Calculated properties

Task: estimate the harmonic transition-state theory on r2SCAN+rVV10//rev-vdW-DF2 result for the elementary step cyclo[C(CC)CCHCCHCH]* + O* -> cyclo[C(CC)CCCCHCH]* + OH* on the Ru(10-11) surface (remark: the same calculation in rev-vdW-DF2 missed its lab check on barriers).
Answer: log10 of the forward rate constant in s⁻¹ (200 °C, per site at unit coverages) -3.8, log10 of the forward rate constant in s⁻¹ (300 °C, per site at unit coverages) -0.8, log10 of the forward rate constant in s⁻¹ (400 °C, per site at unit coverages) 1.2 and log10 of the backward rate constant in s⁻¹ (300 °C, per site at unit coverages) 5.8

Q: What does harmonic transition-state theory on optB88-vdW//rev-vdW-DF2 give for the breakup of surface-bound HCN into surface-bound CH and N fragments on (100)-oriented, N/Ti-terminated TiN (remark: the same calculation in rev-vdW-DF2 missed its lab check on barriers)?
A: The log10 of the forward rate constant in s⁻¹ (200 °C) is -15.5, the log10 of the forward rate constant in s⁻¹ (300 °C) is -10.6, the log10 of the forward rate constant in s⁻¹ (400 °C) is -7.2, the log10 of the backward rate constant in s⁻¹ (300 °C, per site at unit coverages) is 5.9 and the log10 of the reaction probability per collision from the gas (300 °C) is -21.1.

Q: What does harmonic transition-state theory on r2SCAN+rVV10//rev-vdW-DF2 give for the reaction AlCpI2* → AlCpI* + I* on Al/Rh-terminated RhAl(110) (remark: the same calculation in rev-vdW-DF2 missed its lab check on barriers; the barrier may be far too high, as the path may not begin at the reactant's lowest pose; no saddle, as the path falls straight to the products; further bonds break past the saddle)?
A: The log10 of the forward rate constant in s⁻¹ (200 °C) is 7.2, the log10 of the forward rate constant in s⁻¹ (300 °C) is 8.5, the log10 of the forward rate constant in s⁻¹ (400 °C) is 9.4, the log10 of the backward rate constant in s⁻¹ (300 °C, per site at unit coverages) is 3.4 and the log10 of the reaction probability per collision from the gas (300 °C) is 0.0.

Q: What does harmonic transition-state theory on optB88-vdW//rev-vdW-DF2 give for the reaction Al(CH3CH(CH2)CH3)3I* → Al(CH3CH(CH2)CH3)2I* + CH3CH(CH2)CH3* on Al-terminated Al3Ti(110) (remark: the same calculation in rev-vdW-DF2 missed its lab check on barriers)?
A: The log10 of the forward rate constant in s⁻¹ (200 °C) is 2.2, the log10 of the forward rate constant in s⁻¹ (300 °C) is 3.8, the log10 of the forward rate constant in s⁻¹ (400 °C) is 5.0 and the log10 of the backward rate constant in s⁻¹ (300 °C, per site at unit coverages) is 2.4.

Q: What does harmonic transition-state theory on optB88-vdW//rev-vdW-DF2 give for the dissociation of adsorbed MoOI2 into adsorbed MoI2 and O on Mo(321) (remark: the same calculation in rev-vdW-DF2 missed its lab check on barriers; a bond is so stretched that an adsorbate may be little more than its pieces; the barrier may be far too high, as the path may not begin at the reactant's lowest pose)?
A: The log10 of the forward rate constant in s⁻¹ (200 °C) is 7.2, the log10 of the forward rate constant in s⁻¹ (300 °C) is 8.1 and the log10 of the forward rate constant in s⁻¹ (400 °C) is 8.8.

Q: What does harmonic transition-state theory on r2SCAN+rVV10//rev-vdW-DF2 give for the reaction Si2* → 2 Si* on Si-terminated NiSi2(111) (remark: the same calculation in rev-vdW-DF2 missed its lab check on barriers; an adsorbate's atoms are at most weakly bonded to each other)?
A: The log10 of the forward rate constant in s⁻¹ (200 °C) is 11.8, the log10 of the forward rate constant in s⁻¹ (300 °C) is 11.9 and the log10 of the forward rate constant in s⁻¹ (400 °C) is 12.0.

Task: estimate the harmonic transition-state theory on optB88-vdW//rev-vdW-DF2 result for the dissociation of adsorbed WO2I into adsorbed WOI and O on W(110) (remark: the same calculation in rev-vdW-DF2 missed its lab check on barriers; the saddle has no imaginary mode on a rigid slab).
Answer: log10 of the forward rate constant in s⁻¹ (200 °C) 8.7, log10 of the forward rate constant in s⁻¹ (300 °C) 9.3, log10 of the forward rate constant in s⁻¹ (400 °C) 9.8 and log10 of the backward rate constant in s⁻¹ (300 °C, per site at unit coverages) 0.6

Q: What does harmonic transition-state theory on RPBE//rev-vdW-DF2 give for the reaction Al(acac)(CH3)* → Al(acac)* + CH3* on Al-terminated θ-CuAl2(001) precovered with 10.9 O per nm² (1.46 nm² cell, acac: acetylacetonate) (remark: the surface itself rearranges; the layer rearranges into a lower form than its reference; the layer has a lower arrangement that the search missed; the barrier may be too high, as the path starts above the reactants' lowest state; counts from the reactant's rearranged layer; the top may be too high, as its layer is in a higher form than the reactant's; may include a further rebuilding of the surface; the path may rise further; only an estimate, as no saddle converged)?
A: The log10 of the forward rate constant in s⁻¹ (200 °C) is -23.1, the log10 of the forward rate constant in s⁻¹ (300 °C) is -17.3 and the log10 of the forward rate constant in s⁻¹ (400 °C) is -13.3.